DFT results

At the RPA@PBEsol//r²SCAN+rVV10 level, InMe3 adsorbed on α-cristobalite SiO2(101) with 2.4 OSiMe3 and 2.4 OH per nm² (molecular adsorption, coverage 0.61 nm⁻²) (remark: not checked against measurements; distant slab atoms move, so it may depend on the cell's size; one of several forms of this termination) shows an energy of adsorption, negative when adsorption is favorable of -0.36 eV.